DFT-r2SCAN predicts that Ag8Zn4Bi (space group No. 139) has an interband ε2 at 0.5 eV of 104, an interband ε2 at 0.75 eV of 64, an interband ε2 at 1 eV of 40, an interband ε2 at 1.25 eV of 26, an interband ε2 at 1.5 eV of 23 and an interband ε2 at 2 eV of 28. DFT-r2SCAN gives SrPdGa2Si (space group No. 44) (remark: metallic, and in good metals electrons carry most of the heat) a ratio of bulk to shear moduli (K/G) of 2.05, a speed of sound (longitudinal) of 4.64 km/s, a vt of 2.52 km/s, an average sound speed v_avg of 2.81 km/s, a ΘD of 312 K and a minimum lattice thermal conductivity of 0.75 W/m-K. DFT-r2SCAN predicts that Na5Ti2S6 (space group No. 15) has a μ0M of 0.037 T. DFT-r2SCAN predicts that Ca2Pd3Pt (space group R-3m) has an average net Bader charge per Ca atom of 1.39 e, an average net Bader charge per Pd atom of -0.60 e and an average net Bader charge per Pt atom of -0.98 e.